Computed values

compound & symmetry & case & functional & remark & result \\
\hline
Y$_{2}$AlSnGe$_{2}$ & C2/m & - & PBEsol & - & electronic DOS in a window of about ±0.2 eV centered on the Fermi energy 0.411 states/eV per atom \\
Ag & - & thin (111)-oriented layer, approximately 10 Å thick, with Au on the outermost Ag sites & PBE & doubtful & electronic DOS in a window of about ±0.2 eV centered on the Fermi energy 0.290 states/eV per atom \\
HfLiGa(11$\bar{2}$0) slab & P$\bar{6}$m2 & film thickness 8.8 Å & PBE & - & electronic DOS in a window of about ±0.2 eV centered on the Fermi energy 1.104 states/eV per atom \\
Fe$_{3}$Pt & - & thin (111)-oriented layer, approximately 11 Å thick, with Ru on the outermost Fe sites & LDA & - & electronic DOS in a window of about ±0.2 eV centered on the Fermi energy 1.472 states/eV per atom; spin polarization near the Fermi level 12.43 %; largest local magnetic moment (spin contribution) 2.190 μB \\
MgCd3 & - & (111) film, about 10 Å thick, with In for the outermost Cd & PBE & doubtful & electronic DOS in a window of about ±0.2 eV centered on the Fermi energy 0.358 states/eV per atom \\
LuSi2 & P6/mmm & (11-20) surface, 6.1 Å film & PBEsol & - & electronic DOS in a window of about ±0.2 eV centered on the Fermi energy 0.366 states/eV per atom \\
Pd2Ni3 & Immm & (001) surface, 13.5 Å film & PBE & - & electronic DOS in a window of about ±0.2 eV centered on the Fermi energy 1.734 states/eV per atom; spin polarization near the Fermi level -79.68 %; largest local magnetic moment (spin contribution) 0.848 μB \\
LaCu2Si2 & I4/mmm & (100) surface, 6.2 Å film & r²SCAN+rVV10 & - & electronic DOS in a window of about ±0.2 eV centered on the Fermi energy 0.493 states/eV per atom \\
fcc Cu(110) slab & - & film thickness 3.8 Å & PBEsol & doubtful & electronic DOS in a window of about ±0.2 eV centered on the Fermi energy 0.317 states/eV per atom \\
NbWSe4 & Cm & sheet, 2 layers & vdW-DF-cx & - & electronic DOS in a window of about ±0.2 eV centered on the Fermi energy 0.546 states/eV per atom \\
MgAl$_{4}$(001) slab & C2/m & film thickness 12.5 Å & AM05 & - & electronic DOS in a window of about ±0.2 eV centered on the Fermi energy 0.404 states/eV per atom \\
WMo$_{5}$(100) slab & P2/m & film thickness 8.1 Å & PBEsol & - & electronic DOS in a window of about ±0.2 eV centered on the Fermi energy 0.752 states/eV per atom \\
B2 NiMn(110) slab & - & film thickness 10.1 Å & PBEsol & - & electronic DOS in a window of about ±0.2 eV centered on the Fermi energy 0.611 states/eV per atom; spin polarization near the Fermi level -28.42 %; largest local magnetic moment (spin contribution) 3.526 μB \\
CuSn$_{4}$AuBi$_{4}$(100) slab & C2 & film thickness 6.6 Å & PBE+D3(BJ) & doubtful & electronic DOS in a window of about ±0.2 eV centered on the Fermi energy 0.377 states/eV per atom \\
AuInSn(11$\bar{2}$0) slab & P3m1 & film thickness 7.5 Å & PBE & - & electronic DOS in a window of about ±0.2 eV centered on the Fermi energy 0.359 states/eV per atom \\
In$_{3}$P$_{2}$As(100) slab & I4/mmm & film thickness 5.9 Å & PBEsol & - & electronic DOS in a window of about ±0.2 eV centered on the Fermi energy 0.750 states/eV per atom \\